Calculated properties

| formula | system | method | average Z*_Born(Gd) [e] | average Z*_Born(Hf) [e] | average Z*_Born(Zr) [e] | average Z*_Born(O) [e] | average Z*_Born(F) [e] |
|---|---|---|---|---|---|---|---|
| cation–anion codoped Pca2₁ Hf0.5Zr0.5O2 (Gd on 12.5% of cation sites, F on 6.25% of anion sites) | relaxed lattice parameters and positions (zero stress), one Hf14Zr14Gd4O60F4 SQS, no configurational averaging | r2SCAN+rVV10 | 4.02 | 5.17 | 5.29 | -2.60 | -1.57 |